DFT results

AM05 run on TaCu in P4/nmm, (101) surface, 10.4 Å film (remark: doubtful: it includes the strain energy of another functional's geometry) finished: γ_surf = 2.79 J/m²
PET-OMat-S (machine-learned potential) run on (101̄1)-oriented intermetallic Zr₆Fe₇ surface in R3̄m, no. 166, 8.5 Å film finished: γ_surf = 1.95 J/m²